Simulation summary

Formula  System  Method  Remark  Result
an O vacancy near the interface of GeO2 on Ge(111)  3.0 Å into the amorphous GeO2 from interface 1, at a site bonded to 2 Ge  HISS  one site in one model; a metastable level in HSE06; not converged with the cell's size; the same calculation in HSE06 missed its lab check  defect level (+2/+1) above E_V of germanium 0.22 eV
oxygen vacancy with added fluorine near the interface between Al2O3 and (001) germanium  0.4 Å into amorphous Al2O3 from interface 1, the upper Ge(001) face against Al2O3  DFT (r2SCAN)  one site in one model; one charge is only metastable; includes a wider rearrangement of the stack; the same calculation in HSE06 missed its lab check  defect level (-2/-3) above E_V of germanium 0.53 eV